Calculated properties

When CuK2As (space group Cmcm) (at 4.5 GPa) is calculated with GGA-PBE (remark: doubtful), the static relative permittivity is 10. We ran GFN1-xTB (tight binding) on ordered Hf0.25Ti0.75O2 (space group Cmmm) (+0.75% uniaxial strain along [010]) and found that its elastic strain energy is 0.408 meV atom⁻¹ and its applied uniaxial stress (σ > 0 for tension) is 1.788 GPa. When nickel monoaluminide (NiAl) (space group Amm2) (started as Pm) is calculated with revPBE, the electronic density of states near the Fermi level (within about 0.2 eV) is 0.525 states/eV per atom and the total energy with respect to the Amm2 structure is 0.47 meV atom⁻¹. We ran MACE-MPA-0 (machine-learned potential) on AlSc2YN4 (space group R-3m) and found that its atomic volume is 12 Å³/atom. We ran GGA-PBEsol on a sheet of Sb2SeTe2 (+0.5% uniaxial strain along a shortest lattice vector) and found that its lowest optical-branch frequency at the BZ center (negative for an imaginary mode) is 50.38 cm-1. We ran GGA-PBEsol on AlGaIn2Sb4 (space group P3m1) (-1.2% biaxial strain in the (0001) plane) and found that its lattice parameter along the a axis is 4.410 Å, its unit-cell edge length c is 14.79 Å, its crystallographic density Dx is 5.421 g/cm³, its mean nearest-neighbour distance is 2.705 Å, its min. Ga–1NN distance is 2.651 Å and its first-shell Ga bond distance (max.) is 2.683 Å. We ran PET-OMat-S (machine-learned potential) on calcium digermanide (CaGe2) (space group I4/mmm) and found that its VRH shear modulus G is 11.10 GPa, its polycrystalline Young's modulus (Hill) is 31.04 GPa, its total energy with respect to the R-3m structure is 186.5 meV atom⁻¹, its νH is 0.398, its speed of sound (longitudinal, polycrystalline) is 3.801 km/s and its vt (polycrystal) is 1.563 km/s. When hcp elemental lithium (-2% uniaxial strain along [11-20]) is calculated with optB88-vdW, the electronic density of states near the Fermi level (within about 0.2 eV) is 0.484 states/eV per atom, the average Fermi velocity is 7.676 10⁵ m/s, the elastic strain energy is 0.148 meV atom⁻¹ and the applied uniaxial stress (σ > 0 for tension) is -0.280 GPa.